First-principles data

Formula; Space group; Functional; Shear modulus [GPa]; Young's modulus of elasticity [GPa]
La5Si3O13; P63/m; r²SCAN; 48; 128
Co8Pt; I4/mmm; r²SCAN; 102; 262
CsTlNi2Cr3O12; P213; r2SCAN+U; 35; 87
YZr2Co2NiSb3; P3m1; r²SCAN; 76; 190
ZnCoFeO4; Imma; r2SCAN+U; 54; 148
Al6WO12; R-3; r²SCAN; 43; 109
Lu2PdSi3; C2221; r²SCAN; 62; 158
PdP3; Im-3; r²SCAN; 59; 152
Cs3SbTe4; Pnma; r2SCAN+rVV10; 6; 16
LaMgAlS4; Imma; r²SCAN; 28; 75
ZrTa2S6; C2/m; r2SCAN+rVV10; 32; 78
NiCr2O7; P63/m; r2SCAN+U; 23; 54